Calculated properties

When BeAg₂SiC₂ (space group P6̄m2) is calculated with LDA, the DOS near EF (about ±0.2 eV) is 0.265 states/eV per atom.

When RuNi₃Cu₂Al₄ (space group P3m1) is calculated with PBE, the DOS near EF (about ±0.2 eV) is 0.491 states/eV per atom.

When ordered Ta₀.₂₅Nb₀.₇₅N (space group P6̄m2) (uniaxial strain ε = -0.75% along [0001]) is calculated with PW91, the DOS near EF (about ±0.2 eV) is 0.097 states/eV per atom.

We ran r²SCAN on NbRu (space group P4/mmm) and found that its DOS near EF (about ±0.2 eV) is 1.113 states/eV per atom and its average Fermi velocity is 4.803 10⁵ m/s.

We ran r²SCAN on ordered Ta₃Ge₀.₅Si₀.₅ (space group Pm3̄) (under biaxial strain of -2% in the (001) plane) and found that its DOS near EF (about ±0.2 eV) is 0.890 states/eV per atom, its elastic strain energy is 16.02 meV atom⁻¹ and its average in-plane stress (tensile positive) is -8.372 GPa.

When Ti4AgCu3 (space group Amm2) (+2% biaxial strain in the (001) plane) is calculated with RPBE, the DOS near EF (about ±0.2 eV) is 0.599 states/eV per atom.

We ran PBEsol on TiRu2In (space group P4/mmm) and found that its DOS near EF (about ±0.2 eV) is 0.727 states/eV per atom and its average Fermi velocity is 3.065 10⁵ m/s.

We ran r²SCAN on PbAlGeH (space group P3m1) (uniaxial strain ε = +3% along [0001]) and found that its DOS near EF (about ±0.2 eV) is 0.088 states/eV per atom.

When RhNiCu (space group I4mm) (under biaxial strain of +1% in the (001) plane) is calculated with LDA, the DOS near EF (about ±0.2 eV) is 1.634 states/eV per atom, the average Fermi velocity is 2.256 10⁵ m/s, the degree of spin polarisation around EF is -18.52 % and the maximum atom-resolved spin moment is 0.433 μ_B.

We ran LDA on D03 Fe₃Ni (at a pressure of 3 GPa) and found that its DOS near EF (about ±0.2 eV) is 1.280 states/eV per atom, its average Fermi velocity is 1.918 10⁵ m/s, its degree of spin polarisation around EF is -58.06 % and its maximum atom-resolved spin moment is 2.568 μ_B.

When In2TeN (space group Imma) is calculated with r²SCAN, the DOS near EF (about ±0.2 eV) is 0.432 states/eV per atom.

We ran LDA (VWN) on IrCo₅ (space group C2/m) and found that its DOS near EF (about ±0.2 eV) is 1.479 states/eV per atom, its degree of spin polarisation around EF is -24.19 % and its maximum atom-resolved spin moment is 1.715 μ_B.

We ran vdW-DF-C09 on MnP-type nickel monogermanide (+3% biaxial strain parallel to (001), zero out-of-plane strain) and found that its DOS near EF (about ±0.2 eV) is 0.325 states/eV per atom, its elastic strain energy is 24.98 meV atom⁻¹ and its average in-plane stress (tensile positive) is 8.816 GPa.

When TaWS₂Se₂ (space group P3m1) is calculated with LDA+SOC, the DOS near EF (about ±0.2 eV) is 0.409 states/eV per atom.

When RuCoSi₄ (space group R3̄m) is calculated with MS2, the DOS near EF (about ±0.2 eV) is 0.324 states/eV per atom.

We ran RPBE on ZrW₂Mo (space group P2/m) (strained +1.5% in shear between [001] and [010]) and found that its DOS near EF (about ±0.2 eV) is 0.818 states/eV per atom, its average Fermi velocity is 4.750 10⁵ m/s, its elastic strain energy is 0.944 meV atom⁻¹ and its shear stress σs is 1.128 GPa.